* Ge(100)-(2×1), with one H on each dimer atom, after replacing 1.6 H per nm² by Br, 1.28 nm² cell: HSE06//r2SCAN+rVV10 (remark: r2SCAN+rVV10 missed its lab check on level shifts) highest occupied energy level in the top half of the slab with respect to vacuum -5.66 eV, conduction band edge of the slab's upper half on the absolute (vacuum) scale -3.90 eV
* GaN(10-10), with one NH2 on each top Ga and one H on each top N, after replacing 2.0 NH2 per nm² by F, 0.99 nm² cell: r2SCAN+rVV10 highest occupied energy level in the top half of the slab with respect to vacuum -5.97 eV, conduction band edge of the slab's upper half on the absolute (vacuum) scale -3.11 eV